Simulation summary

Ga_Si point defect near the Si$_4$O$_5$N$_2$/Si(001) interface, interface 2, depth 1.6 Å into a-Si$_4$O$_5$N$_2$, CN(N) = 1, CN(O) = 3 by HSE06 (remark: one site in one model; shallow levels aren't counted) => thermodynamically stable charge state across the entire band gap of Si -1 e
Si dangling bond (backed by three Si) with added F near the interface of HfO2/SiO2 on Si(001) (model 2), interface 1 (SiO$_2$ on the upper Si(001) face), 0.8 Å into the Si by HISS (remark: one site in one model; shallow levels aren't counted; a lower structure may be missing) => thermodynamically stable charge state across the entire band gap of Si 0.00 e
N_2O≡Si• dangling bond with added F, near the Si$_2$N$_2$O/Si(001) interface, 3.5 Å from interface 1 on the amorphous Si$_2$N$_2$O side by HSE06 (remark: one site in one model; shallow levels aren't counted; a lower structure may be missing) => thermodynamically stable charge state across the entire band gap of Si 0.00 e
an O vacancy near the interface of SiO2 on Si(110), 5.1 Å into the amorphous SiO2 from interface 1, at a site bonded to 2 Si by HSE06 (remark: one site in one model; shallow levels aren't counted) => thermodynamically stable charge state across the entire band gap of Si 0.00 e
V_O with NH added near the Al$_2$O$_3$/Si(001) interface, a-Al$_2$O$_3$, 0.2 Å from interface 1 = upper Si(001) surface in contact with Al$_2$O$_3$ by HISS (remark: one site in one model; shallow levels aren't counted) => thermodynamically stable charge state across the entire band gap of Si 0.00 e